Calculated properties

a parallel bilayer of WGe2N4 with its upper layer shifted 1/6 of the cell's long diagonal from AbBcBbA AbBcBbA stacking, sites lettered from the bottom, anions in capitals, AbBcBbA BcCaCcB is at 1/3 by r2SCAN+rVV10 (remark: not checked against measurements) → energy relative to AbBcBbA BcCaCcB stacking 50.90 meV per unit cell, van der Waals gap (distance between facing atomic planes) 3.143 Å, electrostatic potential offset between vacuum plateaus (top minus bottom) 24.6 mV
bilayer of WSiGeN4 (N-Si-N-W-N-Ge-N from the bottom) midway between AbBcBbA BcCaCcB and AbBcBbA CaAbAaC stacking, atomic planes listed from the bottom, A/B/C for anions and a/b/c for cations by r2SCAN+rVV10 (remark: not checked against measurements) → energy relative to AbBcBbA BcCaCcB stacking 12.51 meV per unit cell, van der Waals gap (distance between facing atomic planes) 3.014 Å, electrostatic potential offset between vacuum plateaus (top minus bottom) -1013.6 mV
bilayer of MoSiGeN4 (N-Ge-N-Mo-N-Si-N from the bottom) on MoSiGeN4 (N-Si-N-Mo-N-Ge-N from the bottom) midway between AbBcBbA BcCaCcB and AbBcBbA CaAbAaC stacking, atomic planes listed from the bottom, A/B/C for anions and a/b/c for cations by HSE06-D3(BJ) on r2SCAN+rVV10 geometries (remark: not checked against measurements; sensitive to the layer spacing, which this method didn't relax) → energy relative to AbBcBbA BcCaCcB stacking 18.69 meV per unit cell